Calculated properties

amorphous In-Zn mixed oxide with a molar In-to-Zn ratio of 1:2, O atom (bonded to 1 In and 3 Zn at 1.99 to 2.33 Å), non-defective cell, melt-quench realization 1 by DFT-r2SCAN (remark: such values missed their lab check; a learned potential made the glass) → quadrupole coupling C_Q of ¹⁷O -2.50 MHz, field-gradient asymmetry η 0.54
reaction Ru(EtCp)2* → Ru(cyclo[C(CHCH3)CHCHCHCH])(EtCp)* + H* on Ru(0001) precovered with 10.1 H per nm², lateral cell area: 1.59 nm² by harmonic transition-state theory on rev-vdW-DF2 (remark: this method missed its lab check on clean surfaces' barriers; the search may have missed a lower arrangement of the layer; may be too fast, as any rise to the separated fragments isn't counted) → log10 of the forward rate constant in s⁻¹ (200 °C) 8.8, log10 of the forward rate constant in s⁻¹ (300 °C) 9.6, log10 of the forward rate constant in s⁻¹ (400 °C) 10.1
a free-standing (100) film of 5 cation layers cut from cubic (Fm-3m) HfO2, bare, held to its symmetry by r²SCAN+rVV10 (remark: this method missed its lab check; keeps its phase only while its symmetry is held) → change from the bulk in the spacing between cation layers 1 and 2 (counted from the surface, mean of both faces) 2.9 %, change from the bulk in the spacing between cation layers 2 and 3 (counted from the surface, mean of both faces) 0.8 %
reactant-side complex along the gas-phase abstraction path from Al(CH3)2Cl + CH3 to Al(CH2)(CH3)Cl + CH4, spin multiplicity 2 by ωB97X-D3(BJ) → entropy at 298 K and 1 bar relative to the separated reactants -124.5 J/(mol K), Al-C distance (additional bond between the two reactants) 2.44 Å, Al-C Mayer bond order (additional bond between the two reactants) 0.39, total Hirshfeld charge on the first reactant's atoms -0.17 e, net spin population on the first reactant's atoms 0.20
gas-phase dissociation AlCl2(NEt2) → AlCl2 + NEt2 by PBE0-D3(BJ)//ωB97X-D3(BJ) (remark: not checked against measurements) → bond dissociation energy at 0 K 3.74 eV
I atom adsorbed on the Si-terminated Mo3Si(110) surface by optB88-vdW//rev-vdW-DF2 (remark: the same calculation in rev-vdW-DF2 missed its lab check) → adsorption energy (negative if bound) -2.55 eV, formation energy (against HI(g) and H2(g)) -1.47 eV
the gas-phase dissociation Ti(OH)⁺ → Ti⁺ + OH by ωB97M-V//ωB97X-D3(BJ) (remark: not checked against measurements; unsure, as CCSD(T) disagrees) → dissociation energy at 0 K 4.62 eV
adsorbate-free Ir(111), reaction CoCp(CO)2 → Co(C5H5)(CO)* + CO* (dissociative adsorption), lateral cell area of 1.02 nm² by r²SCAN+rVV10 (remark: this method missed its lab check on barriers; a lower path may exist; no saddle was found) → activation barrier (from the start of the path) 0.00 eV
gaseous Fe(CO)4(CNMe)⁻, doublet, in loosely held pieces, anion of: tetracarbonyl(methyl isocyanide)iron by ωB97X-D3(BJ) → Hirshfeld charge on the Fe atom -0.15 e, Hirshfeld spin population on the Fe atom 0.82
bare TiN(100), reaction Mo(PhEt)2 → Mo(PhEt)* + PhEt* (Mo(PhEt)2 = bis(ethylbenzene)molybdenum) at a full inhibitor layer of ethanol (bound by EtOH → C2H5O* + ½ H2; 6.7 per nm²), less one molecule per cell,, 1.78 nm² cell by optB88-vdW//r²SCAN+rVV10 (remark: not checked against measurements) → reaction energy (from the separated reactants to the adsorbed products) -0.66 eV
intermetallic MgCuSn (F-43m, cubic), (001) single crystal, transport along [110], fully diffuse surface scattering (p = 0) by r²SCAN + a Boltzmann size-effect model (remark: not checked against measurements; its bulk resistivity comes from a calculation that missed its lab check) → square-wire resistivity at 295 K (5 nm wide) 28.3 μΩ cm, square-wire resistivity at 295 K (10 nm wide) 16.8 μΩ cm, square-wire resistivity at 295 K (20 nm wide) 11.1 μΩ cm
amorphous Si3N4 with 4.3×10¹⁴ cm⁻² NH2 and 4.3×10¹⁴ cm⁻² NH, reaction Ru(chd)(CO)3 → Ru(chd)(CO)2* + CO (Ru(chd)(CO)3 = tricarbonyl(1,3-cyclohexadiene)ruthenium) at a full inhibitor layer of acetic acid (bound by AcOH + NH2* → C2H3O2* + NH3; 4.3 per nm²), less one molecule per cell,, 1.16 nm² slab cell, gas phase at 10 Pa by transition-state theory on optB88-vdW//r²SCAN+rVV10 (remark: not checked against measurements; an unconfirmed saddle; its edge-sharing tetrahedra may be unusually reactive; one patch of a glass that a learned potential made; the slab has a lower form; with estimated vibrations) → log10 of the net rate per site in s⁻¹, ignoring competing reactions (150 °C) -8.5, log10 of the net rate per site in s⁻¹, ignoring competing reactions (250 °C) -6.9, log10 of the net rate per site in s⁻¹, ignoring competing reactions (350 °C) -5.8
polar orthorhombic (Pca21) ZrO2 with Y on 6.25% of the cation sites and Nb on 6.25% of the cation sites, (001) film at -2% biaxial strain, one quasi-random Zr28Y2Nb2O64 cell, uniform polarization reversal with oxygen crossing the cation planes, through Pbcm by r²SCAN+rVV10 (remark: not checked against measurements) → switching barrier 111.7 meV per formula unit, energy of the reversed state relative to the start, with the dopants left in place 0.4 meV per formula unit, spontaneous polarization (half the charge switched along c) 64.5 μC/cm²
isolated Ru adatom on Cu(100) whose top layer contains Mo at a fraction of 1/4 by DFT-PBEsol (remark: not checked against measurements; the added element's arrangement is assumed) → hopping diffusion barrier in the easiest direction 1.078 eV, barrier for exchange with a surface atom 0.831 eV
gaseous MoO2(NH2)2, name: diamidodioxomolybdenum by ωB97M-V without VV10//ωB97X-D3(BJ) (remark: not checked against measurements) → mean static electronic polarizability 9.57 Å³
non-crystalline InGaZnO4 formed by cooling at 3 kelvin per picosecond, In atom (bonded to 5 O and 1 H; to 6 O without the defect; 2.02 Å from the defect) at an O vacancy holding one H (charge +1; as H on metal; the missing O was bonded to 2 In and 1 Ga; nearest metals Ga at 1.9 Å, In at 2.0 Å, In at 2.4 Å, Ga at 3.3 Å and Zn at 3.4 Å) by DFT-r2SCAN (remark: not checked against measurements; a learned potential made the glass; without the cell's charged background, about 0.2 eV higher per unit of positive charge; with the core hole its sign may differ) → initial-state In 1s binding-energy shift (relative to its element's mean in the defect-free film) 0.50 eV, initial-state In 1s binding-energy shift (relative to the same atom without the defect) 0.36 eV
reaction MoOCl4(g) + 2 NH3(g) → Mo(s) + N2(g) + 4 HCl(g) + H2O(g) by CCSD(T) with measured sublimation enthalpies → reaction enthalpy at 298 K 0.08 eV
isolated slab with 8 metal-atom layers built from bulk ferroelectric Pca21 Hf0.5Zr0.5O2 in the (110) orientation, polar axis along c, alternating Hf and Zr planes, 4 H2O adsorbed per 37 Å² surface cell on each side by r²SCAN+rVV10 (remark: not checked against measurements) → change from the bulk in the spacing between cation layers 1 and 2 (counted from the surface, mean of both faces) 1.6 %, change from the bulk in the spacing between cation layers 2 and 3 (counted from the surface, mean of both faces) -1.2 %, change from the bulk in the spacing between cation layers 3 and 4 (counted from the surface, mean of both faces) 1.5 %, change from the bulk in the spacing between cation layers 4 and 5 (counted from the surface, mean of both faces) -0.8 %
rutile SnO2, Pt-for-Sn substitution, isotropic average, with 1e20 neutral defects per cm³ by PBEsol (partly with r²SCAN force constants) + T-matrix and Boltzmann transport (remark: the same calculation in r2SCAN missed its lab check) → lattice thermal conductivity at 300 K (with only the defect's mass change) 33.7 W/(m K), lattice thermal conductivity at 300 K (with only the defect's force-constant change) 34.5 W/(m K)
HfO2(001) thin-film capacitor (polar Pca21 phase, LaO-terminated LaNiO3(001) electrodes, short-circuited), 8 cation planes thick, cubic perovskite LaNiO3 strained to fit the film, abrupt single-domain model, polarization counted from cubic fluorite by r²SCAN+rVV10 (remark: this method missed its lab check; the electrode is strained by up to 6.6%; an electrode reconstructed; includes any change in the interface's bonding) → change in the electron barrier on polarization switching (pointing away from the electrode minus toward it) 0.30 eV, change in the electron barrier on polarization switching (pointing away from the electrode minus toward it, scaled to a thick film) 0.32 eV, effective screening length 0.026 Å
polar Pca2₁ phase of HfO2 with 18.8 cat.% Yb and compensating vacancies on 4.69% of O sites, stress-free, one Hf26Yb6O61 SQS, monodomain, 1 = long axis, 3 = polarization direction with fluorite as the nonpolar reference by DFT-PBEsol (remark: not checked against measurements; the polar phase is strongly distorted; a more distorted form of the stress-free polar phase is lower) → elastic constant C11 319 GPa, elastic constant C22 396 GPa, elastic constant C33 388 GPa, elastic constant C23 133 GPa, elastic constant C13 103 GPa, elastic constant C12 130 GPa
alpha-Al2O3, Hf-for-Al substitution, charge 0, spin 1/2, about C3 symmetry, nucleus: Hf with 6 O at 2.02 to 2.17 Å, part of the defect and with the most spin by DFT-HSE06 (remark: hardly checked against measurements for such a metal; the orbital term is left out, and may be large; the isotropic part lacks core polarization) → principal ¹⁷⁷Hf hyperfine value (smallest in size) 62.5 MHz, principal ¹⁷⁷Hf hyperfine value (middle in size) 62.5 MHz, principal ¹⁷⁷Hf hyperfine value (largest in size) 118 MHz
product-side complex along the gas-phase abstraction path from InF3 + SiCl3 to InF2 + SiCl3F, spin multiplicity 2 by ωB97X-D3(BJ) → In-F distance (bond that the reaction breaks) 2.63 Å, In-F Mayer bond order (bond that the reaction breaks) 0.08, Si-F distance (bond that the reaction forms) 1.61 Å, Si-F Mayer bond order (bond that the reaction forms) 1.02
AlN (aluminum nitride), O-for-N substitution, direction-averaged, q = +1, n_def = 1e20 cm⁻³, carrier-phonon scattering not included by HSE06 (partly with r²SCAN force constants) + T-matrix and Boltzmann transport (remark: the same calculation in r2SCAN missed its lab check on dopants that give free carriers; the defect's scattering is probably a little low) → lattice thermal conductivity at 300 K (free paths limited by boundaries to 20 nm) 33.9 W/(m K), lattice thermal conductivity at 300 K (free paths limited by boundaries to 100 nm) 88.1 W/(m K), lattice thermal conductivity at 300 K (free paths limited by boundaries to 1000 nm) 188 W/(m K)